* ordered Mg2.5Zn2.5Pd (space group Immm): r²SCAN reflectance dip wavelength 500 nm, reflectance at the dip 64 %
* IrPSe (space group Pbca), 193Ir Mössbauer spectrum: r²SCAN Ir Mössbauer shift δ (w.r.t. Ir metal) 0.04 mm/s
* VZn2In (space group P4/mmm): r²SCAN L* (CIELAB colour) 77, CIELAB a* 0.00, b* value 2, C* value in CIELAB color space 2
* Ba3Ag4Al2 (space group C2/m): r²SCAN mean atomic volume 29.4 Å3/atom